Crystal  Symmetry  Theory  Result
Tl2In2Se3  C2/m  r2SCAN+rVV10  closest In–Se contact distance 2.64 angstrom; closest Tl–Se contact distance 3.25 angstrom
Ag$_{3}$Ba$_{2}$Ga$_{4}$Zn  P$\bar{4}$m2, No. 115  r2SCAN  Ba 5d contribution to N(E$_{F}$) in states per eV per Ba atom 0.74; Ag 4d contribution to N(E$_{F}$) in states per eV per Ag atom 0.077; Zn 3d contribution to N(E$_{F}$) in states per eV per Zn atom 0.015; Ga 4s contribution to N(E$_{F}$) in states per eV per Ga atom 0.047; Ga 4p contribution to N(E$_{F}$) in states per eV per Ga atom 0.84
F$_{6}$Hg$_{3}$O$_{2}$Si  P$\bar{3}$m1, No. 164  r2SCAN+rVV10  E$_{hull}$ 0.0 meV/atom; cohesive energy (E$_{coh}$) 3.57 eV/atom; ρ 7.09 g/cm3; formation energy with SOC -2.062 eV/atom
Co$_{3}$Fe$_{5}$  Pmmm, No. 47  r2SCAN  resistivity–mean free path product along the worst axis 13.5 ×10⁻¹⁶ Ω m²; transport spin polarization P$_{t}$ 90 %
O$_{8}$PVY$_{2}$  I$\bar{4}$m2, No. 119  r2SCAN  bulk modulus B$_{0}$ 142 GPa
Mn2CoZnN  P4/mmm  r2SCAN  d(log moment)/d(log volume) 0.53; bulk modulus B 164 GPa
Cl$_{8}$Na$_{6}$Zn  Fm$\bar{3}$m, No. 225  r2SCAN  computed direct band gap 5.06 eV
Au$_{2}$Cu$_{9}$Pt  P4/mmm, No. 123  r2SCAN  resistivity–mean free path product along the worst axis 13.8 ×10⁻¹⁶ Ω m²
Au$_{4}$MgSc$_{2}$Sn  R$\bar{3}$m, No. 166  r2SCAN  scandium 3d occupation number per atom 2.0; normalized first moment of the occupied Sc 3d projected density of states about E$_{F}$ -2.56 eV; gold 5d occupation number per atom 9.7; normalized first moment of the occupied Au 5d projected density of states about E$_{F}$ -5.13 eV; tin 5s occupation number per atom 1.6; normalized first moment of the occupied Sn 5s projected density of states about E$_{F}$ -7.77 eV
AuHfPd  I4mm, No. 107  r2SCAN  hafnium 5d occupation number per atom 3.0; normalized first moment of the occupied Hf 5d projected density of states about E$_{F}$ -3.07 eV; palladium 4d occupation number per atom 9.2; normalized first moment of the occupied Pd 4d projected density of states about E$_{F}$ -3.42 eV; gold 5d occupation number per atom 9.5; normalized first moment of the occupied Au 5d projected density of states about E$_{F}$ -5.40 eV
Mg3Ir2Ga9  Immm  r2SCAN  unscreened Drude plasma energy 4.71 eV; unscreened plasma energy (minimum over polarisation directions) 3.18 eV; energy of the lowest plasmon mode 15.18 eV; solar absorptance of an opaque sample 38 %; luminous transmittance of a 10 nm thick film 17 %; hyperbolic spectral bandwidth Δ(ħω) 0.00 eV
CaScGe2  Amm2  r2SCAN  unscreened Drude plasma energy 3.32 eV; unscreened plasma energy (minimum over polarisation directions) 1.71 eV; energy of the lowest plasmon mode 14.49 eV; solar absorptance of an opaque sample 54 %; luminous transmittance of a 10 nm thick film 31 %; hyperbolic spectral bandwidth Δ(ħω) 0.00 eV